Simulation summary

Within r²SCAN+rVV10, Bi replacing Se (Bi_Se) in Zn₃S₂Se in P3m1, #156 (1/4 substitution) (remark: doubtful: it includes the strain energy of another functional's geometry) is found to have a substitution energy of 3.2 eV. Within HSE06, Zr replacing Ir (Zr_Ir) in IrGe₄ in P3₁21, #152 (1/6 substitution) (remark: doubtful: it includes the strain energy of another functional's geometry) is found to have a substitution energy of 2.5 eV. Within r²SCAN, Zn replacing Cu (Zn_Cu) in LaYAgCu in P4mm, #99 (1/8 substitution) is found to have a substitution energy of -0.4 eV. Within SevenNet-l3i5 (machine-learned potential), Ga substituting for Al in Fe2CoAl in F-43m (1 in 8) is found to have a substitution energy of 0.6 eV. Within r²SCAN, Br replacing O (Br_O) (2-fold site) in BaSi₄O₉ in P6̄c2, #188 (1/18 substitution) (remark: doubtful: two programs disagree under PBEsol) is found to have a substitution energy of 7.3 eV. Within PBEsol, Zn replacing Pd (Zn_Pd) (site 1 of 4) in Ca₂Pd₉Bi in P4/mmm, #123 (1/18 substitution) is found to have a substitution energy of -0.1 eV. In substituting for Mo (site 2 of 2) in VMo2TaS8 in Pmm2 (1 in 4) was studied in rVV10, where its substitution energy equals 4.0 eV. Within SevenNet-0 (machine-learned potential), W replacing Fe (W_Fe) in L12 FePd₃ in Pm3̄m, #221 (1/8 substitution) is found to have a substitution energy of 0.2 eV. Mg substituting for W in tetragonal WO3 in P4/ncc (1 in 8) was studied in r²SCAN+rVV10 (remark: doubtful: the cells may differ in a second way, such as a distortion that only some of them made, so their differences needn't come from the stated change), where its substitution energy equals 8.2 eV. Within revTPSS, Sb replacing Bi (Sb_Bi) (site 1 of 3) in pavonite (AgBi₃S₅) (1/18 substitution) (remark: doubtful: it includes the strain energy of another functional's geometry) is found to have a substitution energy of 0.4 eV. Within MACE-MPA-0 (machine-learned potential), Na replacing Cu (Na_Cu) in B2 PdCu in Pm3̄m, #221 (1/16 substitution) is found to have a substitution energy of 0.5 eV. Within HSE06, Sc replacing Ti (Sc_Ti) in TiRhAs in Pnma, #62 (1/8 substitution) (remark: doubtful: it includes the strain energy of another functional's geometry) is found to have a substitution energy of -0.6 eV.